First-principles data

a-SiO₂ (4.1 OH/nm²), band of the antisymmetric deformation of CH3 bonded to O (6 modes per cell) at the reacting site after the step O-H* + Si(nPr)(OMe)3 → O-Si(OMe)3* + C3H8, cell area 1.5 nm² by rev-vdW-DF2 (remark: such values missed their lab check in r2SCAN+rVV10; one small patch, and a learned potential made the glass; the product may have lower forms) => intensity-weighted band center in the harmonic approximation 1444 cm^-1
Si (001) (2×1 phase, H-capped elsewhere), band of the Si-Ge stretch of GeH3 bonded to Si (mixed with the motion of the slab's own bonds; one mode per cell) at the reacting site after the step Ge2H6(g) → GeH3* + GeH3* (at the two atoms of one dimer (bare Si and bare Ge)), cell area 2.4 nm² by r2SCAN+rVV10 (remark: the product may have lower forms; less sure, as it couples to atoms that were held) => vibrational frequency in the harmonic approximation 416 cm^-1, harmonic freq. (deuterated, H → D) 419 cm^-1